{"compound": "triclinic Pd13Si2", "space_group": "P-1, No. 2", "system": "(010) facet, thickness t = 12.0 Å", "method": "DFT-PBEsol", "vacuum work function [eV]": 4.88}